compound	symmetry	case	method	remark	work function [eV]
NbMo (1 1 0) surface	Pm3̄m	film 11.3 angstroms in thickness	LDA	-	4.72
Ti₂NbCo (1 1 0) surface	P4/mmm	film 4.2 angstroms in thickness	LDA	-	3.72
Au4Ag3Sn2	C2/m	(100) surface, 4.4 Å film	SG4	-	3.96
ZrCuGe (0 0 1) surface	Pnma	film 14.6 angstroms in thickness	HSE06	-	3.32
CrPdP (101̄0) surface	P6̄2m	film 5.5 angstroms in thickness	HSE06	-	4.29
Ni3In4	C2/m	(001) surface, 9.8 Å film	PBEsol	-	4.27
In₃BiSe (1 0 0) surface	P2₁/m	film 19.5 angstroms in thickness	r²SCAN	-	4.48
EuAu₂Ge₂ (1 0 0) surface	I4/mmm	film 6.6 angstroms in thickness	r²SCAN	-	4.22
Sr₂Ga₂Ge (0 1 0) surface	C2/m	film 8.4 angstroms in thickness	optPBE-vdW	-	3.48
NbNi₂Si₂ (1 0 0) surface	I4/mmm	film 7.2 angstroms in thickness	rMS-RPBEl	-	4.69
PtAg2Cu4	R3m	(11-20) surface, 5.4 Å film	r²SCAN	-	4.45
Co₅NiGa₆	-	(010) thin film, slab thickness ca. 12 Å, Miller indices {110} in the underlying cubic lattice, Fe substitution at the outermost Co positions	PBEsol	-	4.74
TaSiP (1 0 0) surface	P4/nmm	film 5.1 angstroms in thickness	PBEsol	-	4.82
Ba₆NiAu (101̄0) surface	P3̄1c	film 13.3 angstroms in thickness	PBEsol	-	2.45
NiNb2S4Se2	-	Sb substituting for S (next to 3 Nb) in a sheet, 1 in 12	PBEsol	doubtful	5.07
Ag₅Sn (1 0 0) surface	Cmmm	film 4.2 angstroms in thickness	HSE06	-	4.07
LiRuO₃ (0 0 1) surface	P2₁/m	film 7.1 angstroms in thickness	r²SCAN	-	5.93
TaRuRhGe (1 0 0) surface	I4̄m2	film 4.0 angstroms in thickness	r²SCAN	-	4.37
Mg₄PdAu₂ (0001) surface	R3̄m	film 21.9 angstroms in thickness	HSEsol	-	3.49
Mg₂B (112̄0) surface	P3̄m1	film 7.8 angstroms in thickness	r²SCAN	-	3.81
Ti5Mo	P-1	(001) surface, 19.8 Å film	optPBE-vdW	-	4.38
PdZrWSe₆	-	neutral Se monovacancy (site 2 of 6) in a sheet, 27-atom simulation cell	PBEsol	doubtful	5.09
La₂PtAs₂ (101̄0) surface	P6₃/mmc	film 15.0 angstroms in thickness	PBEsol	-	3.13
CoAu₂Zn₅ (1 0 0) surface	I4/mmm	film 9.8 angstroms in thickness	HSEsol	doubtful	4.55
Sc2NiAs	-	(010) film, about 9 Å thick (on the ordered crystal's own axes), with Pd for the outermost Ni	PBEsol	-	4.03
Sc₅RhPd₄ (1 1 0) surface	P4/mmm	film 9.2 angstroms in thickness	HSE06	-	3.67
ScCoNiGe₂ (1 0 0) surface	I4̄m2	film 3.8 angstroms in thickness	PBEsol	-	4.29
VMn2As	Fm-3m	(110) surface, 4.0 Å film	r²SCAN	doubtful	4.51
Hf₄ZrC₂N₃ (1 1 0) surface	I4mm	film 9.1 angstroms in thickness	r²SCAN	-	2.50
Ni₂SeTe₂ (0 0 1) surface	P1̄	film 9.9 angstroms in thickness	PBEsol	-	4.63
CaAu₂In (101̄0) surface	P6₃/mmc	film 12.2 angstroms in thickness	optB88-vdW	-	3.83
AuAg4Sn	-	(010) film, about 9 Å thick (on the ordered crystal's own axes), with In for the outermost Sn	PBEsol	-	4.26